Within HSE06, Ca2ZrSnN4 (P2/m) (at 4 GPa) is found to have a volume per atom of 12.8 A^3/atom.
Within r2SCAN, Sr2CaAl (P4/mmm, No. 123) is found to have a ρλ figure of merit for basal-plane transport of 22.79 10⁻¹⁶ Ω m² and a ρλ figure of merit for c-axis transport of 17.11 10⁻¹⁶ Ω m².
Within LDA, BaSi2 (barium silicide) (P6/mmm, No. 191) is found to have a DOS near E_F (about ±0.2 eV) of 0.548 states/eV per atom and an avg. Fermi velocity v_F of 5.532 10⁵ m/s.
Within PBEsol+DMFT, TaV2C (Cmcm) is found to have a largest long-lived d-shell local moment in the paramagnetic state of 0.051 μB, a maximum instantaneous local moment of a d shell of 1.774 μB and an effective mass enhancement of 1.165.
Within MACE-MPA-0 (machine-learned potential), Co4PtAl5 (P4/mmm, No. 123) (under +1.12% shear between [110] and [001]) (remark: without LO-TO splitting) is found to have a highest phonon wavenumber at q = 0 (without LO–TO splitting) of 363 cm⁻¹.
Within BEEF-vdW, Rb2Na2TiSe4 (C222, No. 21) is found to have a theoretical E_gap of 1.88 eV.
Ba4SeSH4 (Cmmm, No. 65) was studied in vdW-DF3-opt2, where its incompressibility equals 39 GPa.
WTiC2 (R-3m) was studied in PBEsol, where its ρλ figure of merit for basal-plane transport equals 8.924 10⁻¹⁶ Ω m² and its ρλ figure of merit for c-axis transport equals 12.84 10⁻¹⁶ Ω m².
Be2Zn3S2Se3 (R3m, No. 160) was studied in r2SCAN, where its volume per atom equals 19.3 A^3/atom.
Within TASK, ordered Mg0.5Cd0.5S0.5Se0.5 (P3m1, No. 156) (at 1.5 gigapascals) is found to have a conduction-band effective mass of 0.25 m0.
Within optB86b-vdW+U, Zn2InPN4 (I-4, No. 82) is found to have a volume per atom of 11.4 A^3/atom.
Within SevenNet-l3i5 (machine-learned potential), CaRhAl5 (P4/mmm, No. 123) is found to have a G_VRH of 36.37 GPa, a VRH Young's modulus of 94.88 GPa, a C11 of 140.4 GPa, a C12 of 39.41 GPa, a C13 of 62.24 GPa and a C33 of 119.1 GPa.
CaSnSSe (Pmm2) was studied in r2SCAN, where its theoretical E_gap equals 0.21 eV.
RbK2ScCl6 (R-3, No. 148) was studied in DD-PBE0, where its theoretical minimum direct band gap equals 8.247 eV.
Within PBEsol, Ba3Ca3Se5S (Cm, No. 8) is found to have a harmonic mean of the directional hole effective masses of 0.447 m0, a G_VRH of 27.13 GPa, a VRH Young's modulus of 68.08 GPa, a Γ-point frequency of the computational cell's topmost phonon branch of 211.6 cm⁻¹, a ΔE_mix vs. R-3m BaCaS2 and R-3m BaCaSe2 of 3.608 meV/atom and a VRH Poisson's ratio of 0.255.
Within PET-OMat-S (machine-learned potential), ZrRuSi2 (R-3m, No. 166) is found to have a C44 of 74.16 GPa, a VRH Poisson's ratio of 0.330, a longitudinal wave speed c_L in a polycrystal of 6.043 km s⁻¹, a shear sound speed (polycrystalline) of 3.042 km s⁻¹ and a Debye temperature from elastic constants of 404.2 K.
Sn2CSi (P-6m2, No. 187) was studied in LDA, where its formation energy equals 0.73 eV/atom.
Within HISS, Ba2CaNbO6 (C2/m, No. 12) (-4.5% strain applied along the [100] axis) is found to have a volume per atom of 14.9 A^3/atom.
Cu2ZnAl (Fm-3m, No. 225) (with the lattice vectors of Ir2ZnAl) was studied in LDA, where its DOS near E_F (about ±0.2 eV) equals 0.178 states/eV per atom and its avg. Fermi velocity v_F equals 14.08 10⁵ m/s.
Al3P2As (P-4m2, No. 115) was studied in GFN1-xTB (tight binding), where its volume per atom equals 21.5 A^3/atom.
ScIn3O4Cl2Br2 (Fmm2, No. 42) was studied in rVV10, where its conduction-band effective mass equals 0.32 m0.
Within SOGGA, Zn2Hg4Se5Te (P3m1) is found to have a theoretical E_gap of 0.00 eV.
Within PBEsol, Pb3SnTi2O9 (P4mm, No. 99) (remark: doubtful: it relaxed to a cell whose proportions differ from the given one's by over 8%) is found to have a conduction-band effective mass of 0.79 m0.
Within PBEsol, RbInSe (Cmcm, No. 63) (+2% strain applied along the [010] axis) is found to have a theoretical E_gap of 0.00 eV.